Compound & Space group & Case & Functional & Computed bandgap energy [eV] & expt. \\
\hline
K2Pt & Fm-3m & - & GW (G0W0@r²SCAN) & 2.10 & - \\
monoclinic Hg₃Zn₂Te₅ & C2, No. 5 & (100) face, 5.0 Å thick film & GGA-PBEsol & 1.71 & - \\
Fe₄Pd₄Ni₅ & - & film, in (100) orientation,, roughly 9 angstroms thick, using the ordered phase's crystallographic axes, outermost iron atoms replaced by manganese & HISS & 0.00 & - \\
tetragonal W₅Ir₄Ni & P4/mmm, No. 123 & (110) face, 3.9 Å thick film & r²SCAN & 0.00 & - \\
monoclinic ZrSnS₄ & C2/c, No. 15 & 2D slab, 2 layers thick & HSE06+D3 & 1.84 & - \\
trigonal InGaSTe & P3̄m1, No. 164 & 2D slab, 3 layers thick & r²SCAN+rVV10 & 0.23 & - \\
SrMgAu & Pnma & (001) surface, 13.4 Å film & GGA-PBEsol & 0.00 & - \\
tetragonal Ta₄GaB & P4/mcc, No. 124 & - & GGA-PBEsol & 0.00 & - \\
tetragonal CaTaNO₂ & I4/mcm, No. 140 & - & r²SCAN50 & 4.97 & CaTaNO2 (perovskite, Pnma): band gap = 2.4 eV \\
Al4S4TeSe & Cm & - & HSE06+D3(BJ) & 1.60 & - \\
orthorhombic SrPb₂TeSe₂ & Imm2, No. 44 & - & HSE06 & 1.52 & - \\
Hf3Pt2PdZnIn2 & Amm2 & (010) surface, 19.3 Å film & HSE06 & 0.00 & - \\
hexagonal CaAlAsO & P6₃mc, No. 186 & - & SG4 & 1.97 & - \\
orthorhombic Ag₂Se (silver(I) selenide) & Pnma, No. 62 & - & rVV10 & 0.00 & Ag2Se (P212121): band gap = 0.08 eV (293 K) \\
monoclinic BeP₂ (beryllium diphosphide) & P2₁/c, No. 14 & (001) face, 3.4 Å thick film & HSEsol & 1.44 & - \\
tetragonal Ni₂ZrGe₂ & I4/mmm, No. 139 & (100) face, 7.6 Å thick film & HSE06 & 0.00 & - \\
tetragonal MnCo₃ & I4/mmm, No. 139 & (100) face, 6.9 Å thick film & GGA-PBEsol & 0.00 & - \\
tetragonal Ba₂Zn & I4/mcm, No. 140 & (101) face, 13.7 Å thick film & r²SCAN & 0.00 & - \\
YNiIn & P-62m & (10-10) surface, 12.7 Å film & HSE06 & 0.00 & - \\
hexagonal Y₆PdBi₂ & P6̄2m, No. 189 & (101̄0) face, 21.7 Å thick film & r²SCAN+D3(BJ)-ATM & 0.00 & - \\
tetragonal CeSiO₄ (cerium(IV) silicate) & I4₁/amd, No. 141 & (110) face, 9.9 Å thick film & HSE06 & 3.38 & - \\
tetragonal ScHf₄Zn₅ & P4/mmm, No. 123 & - & HISS & 0.00 & - \\
VMnRuCo & F-43m & - & r²SCAN & 0.00 & - \\
monoclinic Sr₂Pt₂InSn₃ & Cm, No. 8 & (010) face, 8.9 Å thick film & r²SCAN & 0.00 & - \\